First-principles data

the study of doping limits (r2SCAN, against HSE06's band edges) gives rhombohedral Zn2Sc2O5 (R3m) an n-type pinning energy below the CBM of 2.00 eV and a lowest Fermi level attainable by p-type doping, referenced to the VBM of 1.71 eV.
the study of doping limits (r2SCAN+rVV10, against HSE06's band edges) predicts that Ag2InGaS4 (I-4) has an n-type pinning energy below the CBM of 0.27 eV and a lowest Fermi level attainable by p-type doping, referenced to the VBM of 0.12 eV.
the study of doping limits (r2SCAN+rVV10, against HSE06's band edges) predicts that rhombohedral CdInPS (R3m) has an n-type pinning energy below the CBM of -0.37 eV and a lowest Fermi level attainable by p-type doping, referenced to the VBM of 0.45 eV.
the study of doping limits (r2SCAN+rVV10, against HSE06's band edges) predicts that rhombohedral TlHoTe2 (R-3m) has an n-type pinning energy below the CBM of 0.40 eV and a lowest Fermi level attainable by p-type doping, referenced to the VBM of -1.14 eV.
the study of doping limits (r2SCAN, against HSE06's band edges) predicts that trigonal Ti2SnO6 (P-31m) has an n-type pinning energy below the CBM of -0.24 eV and a lowest Fermi level attainable by p-type doping, referenced to the VBM of 1.71 eV.
the study of doping limits (r2SCAN+rVV10, against HSE06's band edges) gives monoclinic MgBe2Te3 (Cc) an n-type pinning energy below the CBM of 0.65 eV and a lowest Fermi level attainable by p-type doping, referenced to the VBM of -0.38 eV.
the study of doping limits (r2SCAN+rVV10, against HSE06's band edges) gives cubic MgZn3Te4 (P-43m) an n-type pinning energy below the CBM of 0.38 eV and a lowest Fermi level attainable by p-type doping, referenced to the VBM of -0.28 eV.
the study of doping limits (r2SCAN+rVV10, against HSE06's band edges) predicts that tetragonal Cs2HgSnTe4 (I-42m) has an n-type pinning energy below the CBM of -0.28 eV.
the study of doping limits (r2SCAN+rVV10, against HSE06's band edges) predicts that Cu2ZnIn2S5 (Cm) has an n-type pinning energy below the CBM of 0.30 eV, a lowest Fermi level attainable by p-type doping, referenced to the VBM of 0.09 eV and a lower of the n-type and p-type doping limits of 0.09 eV.
the study of doping limits (r2SCAN+rVV10, against HSE06's band edges) gives monoclinic Cu2SiSe3 (Cc) an n-type pinning energy below the CBM of 0.87 eV, a lowest Fermi level attainable by p-type doping, referenced to the VBM of -0.58 eV and a lower of the n-type and p-type doping limits of -0.58 eV.
the study of doping limits (r2SCAN, against HSE06's band edges) gives tetragonal Rb2HgSiSe4 (I-42m) an n-type pinning energy below the CBM of 1.45 eV.
the study of doping limits (r2SCAN+rVV10, against HSE06's band edges) predicts that rhombohedral ZnInAsSe (R3m) has an n-type pinning energy below the CBM of -0.04 eV.